DFT results

* PbSnO3 (lead tin oxide) (space group Pnma), external pressure of 6 GPa: r2SCAN meta-GGA relative enthalpy ΔH vs. the Fd-3m polymorph -166.5 meV atom⁻¹